Formula, Space group, Case, Functional, Result
BaBeGeO₄, P6₃, -, DFT (r2SCAN), total magnetic moment per atom 0.00 Bohr magnetons per atom
Zn₂Sn₃Sb₂O₁₃, P-1, (001) face, DFT (r2SCAN), VBM depth below vacuum 6.52 eV